Calculated properties

Compound & Symmetry & Case & Method & Remark & Result \\
\hline
bare AlN(10-10) surface & - & O atom (bonded to 3 Al of the surface) of reacted W(CO)6 (split into C6O5W (on Al and N) and O (on Al)), at a coverage of 1.08/nm² & PBEsol ΔSCF on r2SCAN+rVV10 geometries & its lab check passed, but had no case like this; other products may be lower & core-level O 1s binding energy (from the vacuum level of the adsorbate-free surface, calibrated to one measured line) 536.34 eV \\
4H-SiC & P63mc & interstitial Rh, 4H polytype, charge +2, spin 1/2, about Cs symmetry, nucleus: Si with 4 C at 1.87 to 1.90 Å, 4.02 Å from the atom with the most spin, mean of 2 alike & HSE06 & - & net spin on the atom (in its Voronoi cell) 0.006 electrons; net s spin on the atom (in its PAW sphere) 0.002 electrons; net p spin on the atom (in its PAW sphere) 0.004 electrons \\